SnZnSbAs in Cc, No. 9 / DFT (r2SCAN) / volume 28 Å3/atom
Ir<sub>2</sub>KO<sub>6</sub> in P-31m, No. 162 / DFT (r2SCAN) / volume 15 Å3/atom
PdBiTe in P2<sub>1</sub>3, No. 198 / Eliashberg theory (on r2SCAN's linear response, with PBEsol's spin-orbit correction) / twice the first moment of the Eliashberg function α²F(ω) 64.5 meV² / logarithmic moment ω<sub>log</sub> of the Eliashberg spectral function at the r2SCAN level, after any spin-orbit correction 9.9 meV
PrAgZn in Imm2 / phonons alone in r2SCAN, at 300 K / electron λ<sub>mfp</sub> (300 K, r2SCAN) 3.2 nm